Calculated properties

Q: What does optB88-vdW//rev-vdW-DF2 give for the H-elimination step cyclo[CH(CH2CH3)CH2CH2CH2CH2CH2]* → cyclo[C(CH2CH3)CH2CH2CH2CH2CH2]* + H* on an Ru(0001) slab (remark: not checked against measurements)?
A: The energy of reaction with all species adsorbed separately is 0.27 eV.